Computed values

At the r2SCAN level, YbGaAl (space group P63/mmc) shows a resistivity times mean free path along worst axis of 18.0 ×10⁻¹⁶ Ω m².

According to r2SCAN, ordered YIn₀.₇₅Ga₀.₂₅ (space group No. 123) has a resistivity times mean free path along worst axis of 32.5 ×10⁻¹⁶ Ω m².

At the r2SCAN level, Cu₃PdBa₂Ge₄ (space group No. 115) shows a resistivity times mean free path along worst axis of 49.3 ×10⁻¹⁶ Ω m².

At the r2SCAN level, Ga₃ZnY₂ (space group No. 69) shows a resistivity times mean free path along worst axis of 19.5 ×10⁻¹⁶ Ω m².

At the r2SCAN level, Ir₃Co (space group No. 25) shows a resistivity times mean free path along worst axis of 8.82 ×10⁻¹⁶ Ω m² and a spin polarisation of current of -5 %.

According to r2SCAN, SnRh₃Te₅ (space group No. 10) has a resistivity times mean free path along worst axis of 94.0 ×10⁻¹⁶ Ω m².

According to r2SCAN, VTiB₂ (space group No. 38) has a resistivity times mean free path along worst axis of 15.2 ×10⁻¹⁶ Ω m².

At the r2SCAN level, InAu₆Ti₂ (space group No. 12) shows a resistivity times mean free path along worst axis of 32.8 ×10⁻¹⁶ Ω m².

At the r2SCAN level, AlNbSc₂B₈ (space group No. 191) shows a resistivity times mean free path along worst axis of 21.9 ×10⁻¹⁶ Ω m².

At the r2SCAN level, Al₂ZnPt₄Y (space group No. 166) shows a resistivity times mean free path along worst axis of 34.3 ×10⁻¹⁶ Ω m².

At the r2SCAN level, Al₆Ga₂Fe (space group No. 189) shows a resistivity times mean free path along worst axis of 41.3 ×10⁻¹⁶ Ω m².

According to r2SCAN, SrCr5Se8 (space group Cm) has a resistivity times mean free path along worst axis of 215 ×10⁻¹⁶ Ω m² and a spin polarisation of current of 100 %.

At the r2SCAN level, Nb2V3B6 (space group Cmmm) shows a resistivity times mean free path along worst axis of 16.9 ×10⁻¹⁶ Ω m².

At the r2SCAN level, Ba2Ca4Rh (space group I4/mmm) shows a resistivity times mean free path along worst axis of 64.5 ×10⁻¹⁶ Ω m² and a spin polarisation of current of -66 %.

At the r2SCAN level, PtIr₄Ti₅ (space group No. 123) shows a resistivity times mean free path along worst axis of 14.7 ×10⁻¹⁶ Ω m².

According to r2SCAN, SnInCa₂ (space group No. 11) has a resistivity times mean free path along worst axis of 101 ×10⁻¹⁶ Ω m².

At the r2SCAN level, La3Ni2Ga4 (space group C2/m) shows a resistivity times mean free path along worst axis of 52.7 ×10⁻¹⁶ Ω m².

According to r2SCAN, MnY₂Ge₃ (space group No. 25) has a resistivity times mean free path along worst axis of 23.6 ×10⁻¹⁶ Ω m² and a spin polarisation of current of 25 %.

At the r2SCAN level, Bi₂Ba₂O₅ (space group No. 123) shows a resistivity times mean free path along worst axis of 172 ×10⁻¹⁶ Ω m².

According to r2SCAN, PuCeH₄ (space group No. 123) has a resistivity times mean free path along worst axis of 169 ×10⁻¹⁶ Ω m².

According to r²SCAN+U, CoCrTeO6 (space group P-31c) has a resistivity times mean free path along worst axis of 78.2 ×10⁻¹⁶ Ω m² and a spin polarisation of current of -100 %.

According to r2SCAN, Ga₃IrMg₃Ge₂ (space group No. 189) has a resistivity times mean free path along worst axis of 14.1 ×10⁻¹⁶ Ω m².

At the r2SCAN level, V₂TiAg₂Se₆ (space group No. 12) shows a resistivity times mean free path along worst axis of 243 ×10⁻¹⁶ Ω m² and a spin polarisation of current of 59 %.

According to r2SCAN, PdNi₅Fe₆ (space group No. 65) has a resistivity times mean free path along worst axis of 9.91 ×10⁻¹⁶ Ω m² and a spin polarisation of current of 52 %.